First-principles data

HSE06 run on ordered MgSe₀.₅Te₀.₅ in Cm, Ga_Mg (site 4 of 4), 1-in-16 replacement finished: substitution energy = 2.51 eV
HSE06 run on Zr₂Fe₂In in P4/mbm, Ta_Zr, 1-in-12 replacement (remark: doubtful) finished: substitution energy = 0.52 eV
r²SCAN+D3(BJ)-ATM run on Hf2TiSiO8 in I-4m2, Sb substituting for Ti, 1 in 4 (remark: doubtful: it includes the strain energy of another functional's geometry) finished: substitution energy = 7.92 eV
PBEsol run on HfAuIn in Cmcm, Zn_Au, 1-in-10 replacement finished: substitution energy = 0.99 eV
PET-OMAD-S (machine-learned potential) run on Hf5C4O in C2/m, B substituting for C (site 1 of 2), 1 in 12 finished: substitution energy = 1.11 eV
PET-MAD-S 1.6 (machine-learned potential) run on NbPt₂ in Immm, In_Pt, 1-in-18 replacement finished: substitution energy = 0.93 eV
PBEsol run on β-CaB₂H₈ in P4₂/m, Sr_Ca, 1-in-4 replacement finished: substitution energy = -0.24 eV
PET-OMAD-S (machine-learned potential) run on Sr₂Pd₆Ge₃ in P31m, K_Sr, 1-in-6 replacement finished: substitution energy = 2.07 eV
r2SCAN run on A15 Ta₃Sn, Ca_Sn, 1-in-8 replacement finished: substitution energy = 3.81 eV
PBEsol run on Ta2RuSi2 in C2/m, Al substituting for Si, 1 in 12 finished: substitution energy = 1.07 eV
OFR2 run on V2AlC MAX phase in P63/mmc, Bi substituting for V, 1 in 16 (remark: doubtful: it includes the strain energy of another functional's geometry) finished: substitution energy = 6.32 eV
MACE-MPA-0 (machine-learned potential) run on La₅Pd₂Al in Fmmm, In_Al, 1-in-4 replacement finished: substitution energy = -0.41 eV